First-principles data

When the Fe-Pd-Pt compound FePd$_2$Pt$_8$ (space group No. 12) is calculated with DFT (r2SCAN), the saturation magnetisation μ_0M_s is 0.45 T and the spin polarization ratio at the Fermi level is 0.0 %. When rubidium sodium iodide (RbNa$_2$I$_3$) (space group No. 71) is calculated with r2SCAN+rVV10, the average Bader volume of Rb is 31.3 Å³, the average Bader volume of Na is 10.7 Å³ and the average Bader volume of I is 59.5 Å³. When C$_{12}$H$_8$N$_2$O$_4$S (space group No. 15) is calculated with r2SCAN+rVV10, the ⟨q$_{Bader}$⟩(C) is 0.02 e, the ⟨q$_{Bader}$⟩(H) is 0.11 e, the ⟨q$_{Bader}$⟩(O) is -0.50 e, the ⟨q$_{Bader}$⟩(N) is 0.34 e and the ⟨q$_{Bader}$⟩(S) is 0.21 e. When C$_{10}$H$_7$N$_3$ (space group No. 2) is calculated with r2SCAN+rVV10 shifted to the HSE06 gap, the zero-frequency electronic refractive index is 1.90, the clamped-ion dielectric permittivity ε(∞) is 3.63, the refractive index at 589 nm is 2.00, the long-wavelength refractive-index anisotropy is 0.742, the optical birefringence at 589 nm is 0.887 and the Abbe no. is 12.